First-principles data

Compound, Symmetry, Case, Theory, Smallest-magnitude principal value of the ¹³C hyperfine tensor [MHz], ¹³C hyperfine tensor eigenvalue with the second-largest absolute value [MHz], ¹³C hyperfine principal value A_zz (largest in magnitude) [MHz], Core-polarization contribution to the ¹³C isotropic hyperfine coupling constant [MHz]
4H-SiC, P63mc, "C on Si's site next to interstitial C, 4H polytype, charge +1, spin 1/2, on the quasi-cubic site of Si, about Cs symmetry, nucleus: C with 4 Si at 1.88 to 1.89 Å, 4.24 Å from the atom with the most spin, mean of 2 alike", HSE06, 9.06, 9.07, 13.2, -1.14